a free-standing (100) film of 6 cation layers cut from polar orthorhombic (Pca21) ZrO2 (polar axis c, 1×2 cell, bare, doped with 1 Al for Zr and 1 F for O per 51 Å² cell, dopants in the middle layers) was studied in r2SCAN+rVV10 (remark: not checked against measurements; the doped film is only metastable), where its shortest aluminum–fluorine distance equals 1.92 angstrom and its mean bond-vector change far from the dopant atoms equals 0.04 angstrom.